Calculated properties

diamond cubic silicon (Fd-3m), Bi_Si–C_Si complex, charge 0, spin 1/2, about C3v symmetry, nucleus: Si with 4 Si at 2.35 to 2.36 Å, 5.6 Å from the atom with the most spin, mean of 3 alike by r²SCAN on HSE06 geometries (remark: the isotropic part lacks core polarization) -> isotropic ²⁹Si hyperfine parameter A_iso -18.0 MHz, anisotropic ²⁹Si hyperfine constant b (A∥ = a + 2b) -0.77 MHz
4H-silicon carbide, Al_Si–Be_Si complex, 4H polytype, charge -1, spin 1, on the hexagonal site of Si and the hexagonal site of Si, about C1 symmetry, nucleus: Si with 4 C at 1.86 to 1.90 Å, 1.86 Å from the atom with the most spin by DD-PBE0 on HSE06 geometries (remark: the ground state is unsure; the isotropic part lacks core polarization) -> isotropic ²⁹Si hyperfine parameter A_iso 11.7 MHz, anisotropic ²⁹Si hyperfine constant b (A∥ = a + 2b) -0.60 MHz